{"compound": "monoclinic BiSBr", "space_group": "C2/m", "method": "r²SCAN+rVV10", "mass per unit volume [g/cm³]": 6.34, "energy relative to competing phases [meV/atom]": 30, "cohesive energy (E_coh) [eV/atom]": 2.99, "experiment": "BiSBr (Pnma): density 6.83 g/cm³ (298 K, X-ray)"}
{"compound": "tetragonal Tl₄SnSe₃", "space_group": "I4/mcm", "method": "r²SCAN+rVV10", "mass per unit volume [g/cm³]": 8.77, "cohesive energy (E_coh) [eV/atom]": 3.03, "density of states at the Fermi energy [per eV per atom]": 0.00, "experiment": "Tl4SnSe3 (tetragonal, P4/ncc): density 8.25 g/cm³ (experimental density)"}